First-principles data

[PET-OMat-S (machine-learned potential)] Co4Si3Ge in Im-3m: average volume per atom = 11.2 A^3/atom
[PET-OMAD-S (machine-learned potential)] In4AlGaAs6 in Cm: average volume per atom = 26.3 A^3/atom
[PET-OMAD-S+D3(BJ) (machine-learned potential)] In2GaAl3P3As3 in Cm, monoclinic: average volume per atom = 22.5 A^3/atom
[LDA] GeSc2S4 in I-4m2: average volume per atom = 19.3 A^3/atom